{"formula": "tetragonal Pd6FeZr", "sg": "P4/mmm, no. 123", "xc": "r2SCAN", "colour CIELAB (L*)": 83, "colour CIELAB (a*)": -3, "colour CIELAB (b*)": -2, "colour CIELAB (C*)": 4}
{"formula": "Y2Au2Sn3", "sg": "Cmcm", "xc": "r2SCAN", "colour CIELAB (L*)": 83, "colour CIELAB (a*)": 2, "colour CIELAB (b*)": 3, "colour CIELAB (C*)": 4}
{"formula": "monoclinic HfSc5N6", "sg": "C2/m, no. 12", "xc": "r2SCAN", "colour CIELAB (L*)": 48, "colour CIELAB (a*)": -5, "colour CIELAB (b*)": -19, "colour CIELAB (C*)": 19}
{"formula": "monoclinic Sc6GeSe5", "sg": "C2/m, no. 12", "xc": "r2SCAN", "colour CIELAB (L*)": 58, "colour CIELAB (a*)": -8, "colour CIELAB (b*)": -5, "colour CIELAB (C*)": 9}
{"formula": "monoclinic Zn4CuPt2", "sg": "P21/c, no. 14", "xc": "r2SCAN", "colour CIELAB (L*)": 81, "colour CIELAB (a*)": 1, "colour CIELAB (b*)": 6, "colour CIELAB (C*)": 6}
{"formula": "orthorhombic Re2LaSi2", "sg": "Imma, no. 74", "xc": "r2SCAN", "colour CIELAB (L*)": 76, "colour CIELAB (a*)": -1, "colour CIELAB (b*)": -1, "colour CIELAB (C*)": 1}
{"formula": "monoclinic Al2Zn3Ag2", "sg": "C2/m, no. 12", "xc": "r2SCAN", "colour CIELAB (L*)": 90, "colour CIELAB (a*)": 0.00, "colour CIELAB (b*)": -2, "colour CIELAB (C*)": 2}
{"formula": "rhombohedral AlCr3Nb2", "sg": "R-3m, no. 166", "xc": "r2SCAN", "colour CIELAB (L*)": 82, "colour CIELAB (a*)": -2, "colour CIELAB (b*)": 2, "colour CIELAB (C*)": 3}
{"formula": "rhombohedral Zn2CaSr2Ge2", "sg": "R-3m, no. 166", "xc": "r²SCAN+rVV10", "colour CIELAB (L*)": 77, "colour CIELAB (a*)": -5, "colour CIELAB (b*)": 4, "colour CIELAB (C*)": 6}
{"formula": "tetragonal Pt2TbSi2", "sg": "I4/mmm, no. 139", "xc": "r2SCAN", "colour CIELAB (L*)": 76, "colour CIELAB (a*)": -3, "colour CIELAB (b*)": 7, "colour CIELAB (C*)": 8}
{"formula": "HfCuIn2", "sg": "P4/mmm", "xc": "r2SCAN", "colour CIELAB (L*)": 78, "colour CIELAB (a*)": -2, "colour CIELAB (b*)": 1, "colour CIELAB (C*)": 2}
{"formula": "DyCu4Au", "sg": "F-43m", "xc": "r2SCAN", "colour CIELAB (L*)": 76, "colour CIELAB (a*)": -9, "colour CIELAB (b*)": -6, "colour CIELAB (C*)": 11}
{"formula": "monoclinic Ru2Y2Ge", "sg": "C2/c, no. 15", "xc": "r2SCAN", "colour CIELAB (L*)": 78, "colour CIELAB (a*)": 1, "colour CIELAB (b*)": 0.00, "colour CIELAB (C*)": 1}
{"formula": "monoclinic GaCuPd", "sg": "C2/m, no. 12", "xc": "r2SCAN", "colour CIELAB (L*)": 80, "colour CIELAB (a*)": 0.00, "colour CIELAB (b*)": 10, "colour CIELAB (C*)": 10}
{"formula": "tetragonal Al3Ru4Ti", "sg": "I4/mmm, no. 139", "xc": "r2SCAN", "colour CIELAB (L*)": 69, "colour CIELAB (a*)": 1, "colour CIELAB (b*)": -7, "colour CIELAB (C*)": 7}
{"formula": "trigonal Ga2CuPd2Mg", "sg": "P-3m1, no. 164", "xc": "r2SCAN", "colour CIELAB (L*)": 77, "colour CIELAB (a*)": 5, "colour CIELAB (b*)": 2, "colour CIELAB (C*)": 5}